First-principles data

Calculations on a neutral oxygen vacancy in tetragonal iridium oxide IrO2 (space group #136) (iridium-rich, 24 atoms/cell) with DFT (PBE) (remark: doubtful: it includes the strain energy of another functional's geometry) yield an energy of formation of 2.01 eV.
Calculations on a neutral tellurium vacancy in trigonal MoSeTe (space group #164) (relative to the pure elements, supercell of 24 atoms) with DFT-LDA (remark: doubtful: it includes the strain energy of another functional's geometry) yield an energy of formation of 2.71 eV.
With DFT-LDA, we obtain for a neutral selenium vacancy (next to 1 Fe and 3 Ir) in cubic iron copper iridium selenide FeCuIr4Se8 (space group #216) (relative to the pure elements, supercell of 28 atoms) (remark: not the ground state; doubtful: it includes the strain energy of another functional's geometry) an energy of formation of 4.31 eV.
Calculations on a neutral indium vacancy in tetragonal ordered In0.5Al0.5Sb (space group #122) (relative to the pure elements, supercell of 32 atoms) with DFT (r2SCAN) (remark: doubtful: it includes the strain energy of another functional's geometry) yield an energy of formation of 2.81 eV.
Calculations on neutral aluminum on the copper site in trigonal copper indium aluminum oxide Cu2InAlO4 (space group #164) (relative to the pure elements, supercell of 32 atoms) with DFT (PBEsol) yield an energy of formation of -0.80 eV.
Calculations on a neutral zinc vacancy (site 1 of 4) in monoclinic ordered Mg0.5Zn0.5O (space group #8) (relative to the pure elements, supercell of 32 atoms) with AM05 (remark: doubtful: it includes the strain energy of another functional's geometry) yield an energy of formation of 5.91 eV.
Calculations on neutral tin on the silicon site in orthorhombic ordered Sn0.5Si0.5O2 (space group #65) (relative to the pure elements, supercell of 24 atoms) with DFT (PBEsol) (remark: doubtful) yield an energy of formation of 3.11 eV.
With DFT (PBEsol), we obtain for neutral antimony on the lithium site (next to 3 In, 6 Li, 4 Na and 1 Sb) in rhombohedral sodium lithium indium antimonide Na2Li4InSb (space group #166) (relative to the pure elements, supercell of 32 atoms) (remark: doubtful) an energy of formation of -0.31 eV.
With DFT (PBEsol), we obtain for neutral silicon on the titanium site in rhombohedral titanium nickel silicide TiNiSi4 (space group #166) (relative to the pure elements, supercell of 24 atoms) an energy of formation of 3.22 eV.
With DFT-LDA, we obtain for neutral bismuth on the indium site in trigonal InGa2SbBi2 (space group #156) (relative to the pure elements, supercell of 24 atoms) (remark: doubtful: it includes the strain energy of another functional's geometry) an energy of formation of 0.94 eV.
Calculations on a neutral nitrogen vacancy (next to 4 Al and 2 Sc) in tetragonal ordered Sc0.5Al0.5N (space group #123) (relative to the pure elements, supercell of 32 atoms) with PET-OMat-S (machine-learned potential) yield an energy of formation of 3.13 eV.
With BLYP, we obtain for neutral gallium on the scandium site (site 1 of 2) in rhombohedral scandium gallium aluminum sulfide Sc2GaAlS6 (space group #146) (relative to the pure elements, supercell of 30 atoms) (remark: doubtful: it includes the strain energy of another functional's geometry) an energy of formation of 3.78 eV.
With DFT (PBE), we obtain for a neutral oxygen vacancy (site 1 of 2) in tetragonal ScSi2TaO8 (space group #119) (relative to the pure elements, supercell of 36 atoms) an energy of formation of 5.48 eV.
Calculations on a neutral Si vacancy in Sn7Si (space group P3m1) (32-atom cell, Si-rich) with PW91 (remark: doubtful) yield an energy of formation of 0.54 eV.
With WC, we obtain for a neutral F vacancy in Li3FeF6 (space group P-31m) (30-atom cell, from the pure elements) (remark: doubtful: it includes the strain energy of another functional's geometry) an energy of formation of 3.56 eV.
Calculations on a neutral niobium vacancy in cubic barium strontium niobium oxide BaSrNb2O6 (space group #225) (relative to the pure elements, supercell of 30 atoms) with DFT (PBE) (remark: doubtful: it includes the strain energy of another functional's geometry) yield an energy of formation of 2.94 eV.
With PBE+D3(BJ), we obtain for neutral selenium on the tellurium site in trigonal Hf2SSe2Te (space group #156) (relative to the pure elements, supercell of 24 atoms) an energy of formation of -0.78 eV.
Calculations on neutral aluminum on the ruthenium site (next to 8 Al, 3 Cu and 3 Ru) in orthorhombic Ru-Cu-Al compound RuCuAl2 (space group #65) (relative to the pure elements, supercell of 32 atoms) with PET-OMAD-S (machine-learned potential) yield an energy of formation of 2.00 eV.
With DFT-LDA, we obtain for neutral interstitial nitrogen in CsCl-type RuAl (ruthenium-rich, 32 atoms/cell) (remark: doubtful: it includes the strain energy of another functional's geometry) an energy of formation of -0.45 eV.
With DFT (PBE), we obtain for a neutral tellurium vacancy in trigonal cadmium telluride CdTe (space group #156) (cadmium-rich, 36 atoms/cell) an energy of formation of 1.73 eV.
Calculations on neutral interstitial hydrogen in 2H-MoS2 (space group #194) (Mo-rich chemical potentials, 24 atoms per supercell, biaxial ε∥ = +2.4% in (0001)) with PBE+D3(BJ) yield an energy of formation of 1.45 eV.
With MACE-MPA-0 (machine-learned potential), we obtain for a neutral Pt vacancy in Ru2Pt (space group R32) (24-atom cell, Pt-rich) an energy of formation of 2.14 eV.
With PET-OMat-S (machine-learned potential), we obtain for a neutral native tellurium interstitial in trigonal TiSnS3Te (space group #156) (relative to the pure elements, supercell of 24 atoms) (remark: doubtful: it includes the strain energy of another functional's geometry) an energy of formation of 2.81 eV.
With PET-OMAD-S+D3(BJ) (machine-learned potential), we obtain for a neutral tin vacancy in monoclinic SnGeS2Se2 (space group #12) (relative to the pure elements, supercell of 36 atoms) (remark: doubtful: the cell, or its vacuum, may be too small for this result) an energy of formation of 3.05 eV.